Simulation summary

- Co$_{3}$Ni$_{2}$BeGe$_{3}$ (P6$_{3}$/mcm): r2SCAN meta-GGA atomic volume 11 A^3/atom
- Ru3Rh2ZnSi4 (C2/m): r2SCAN meta-GGA atomic volume 13 A^3/atom